{"compound": "Zn2In3Ga4", "space_group": "P-1, triclinic", "method": "DFT (r2SCAN)", "average Bader charge of Zn [e]": -0.09, "average Bader charge of In [e]": 0.25, "average Bader charge of Ga [e]": -0.14}
{"compound": "Sc2Pd9Au", "space_group": "P4/mmm", "method": "DFT (r2SCAN)", "average Bader charge of Sc [e]": 1.67, "average Bader charge of Pd [e]": -0.35, "average Bader charge of Au [e]": -0.19}
{"compound": "Ca2PoI2", "space_group": "P-3m1", "method": "r²SCAN+rVV10", "average Bader charge of Ca [e]": 1.49, "average Bader charge of Po [e]": -1.44, "average Bader charge of I [e]": -0.77}
{"compound": "double perovskite Ba2MnWO6", "space_group": "Fm-3m, cubic", "method": "r²SCAN+U", "average Bader charge of Ba [e]": 1.60, "average Bader charge of Mn [e]": 1.56, "average Bader charge of W [e]": 3.16, "average Bader charge of O [e]": -1.32}